GaSc2N3 [P-3m1, No. 164], (10-10) slab, 10.8 Å thin film
functional: rev-vdW-DF2
ionisation energy: 4.6 eV

ZB GaAs, (1 1 0) slab, 16.3 Å thin film
functional: DFT-LDA
ionisation energy: 5.1 eV
experiment: ionisation energy = 5.48 eV (single crystal, (110) face, 1x1 surface)

marshite (CuI), (1 1 0) slab, 18.9 Å thin film
functional: GGA-PBEsol
ionisation energy: 4.6 eV
experiment: CuI (F-43m): ionisation energy = 6 eV (photoemission threshold)

NbYO4 [P2/c, No. 13], (0 0 1) slab, 8.0 Å thin film
functional: HSE06@PBE
ionisation energy: 8.4 eV

Ga2TeSe [P63mc], sheet, 1 layer
functional: r2SCAN+D3(BJ)
remark: doubtful
ionisation energy: 5.7 eV

H2CdO2, neutral oxygen-site vacancy in a sheet, calculated in a cell of 35 atoms
functional: r²SCAN
remark: doubtful
ionisation energy: 4.5 eV

CsCNS [Pnma, No. 62], (1 0 0) slab, 12.3 Å thin film
functional: HSE06@PBE
ionisation energy: 6.3 eV

Ga2InPSb2 [P3m1, No. 156], (11-20) slab, 4.3 Å thin film
functional: GGA-PBE
ionisation energy: 5.1 eV

CsNiCl3-type CdCsBr3, (10-10) slab, 19.8 Å thin film
functional: RPBE
ionisation energy: 5.7 eV

TeSe5 [C2, No. 5], (1 0 0) slab, 10.5 Å thin film
functional: PBE0@PBE
ionisation energy: 6.4 eV

PtZrSi [F-43m, No. 216], (1 1 0) slab, 10.7 Å thin film
functional: HSE06@PBE
remark: doubtful: the step to a band edge, which was taken from another method's bands, may not hold here
ionisation energy: 3.9 eV

ZrHf2S2Se4 [Cm, No. 8], 2D sheet, 1L
functional: HSE06@PBE
ionisation energy: 6.1 eV

BN, 2D sheet
functional: GGA-PBE
ionisation energy: 5.8 eV

Mo3WO12 [Cm, No. 8], 2D sheet, 1L
functional: HSE06@PBE
remark: doubtful
ionisation energy: 9.7 eV

WSeS, 2D sheet
functional: r²SCAN
remark: doubtful
ionisation energy: 5.7 eV

InGa4P3As2 [R3m], (11-20) surface, 8.0 Å film
functional: GGA-PBE
ionisation energy: 5.2 eV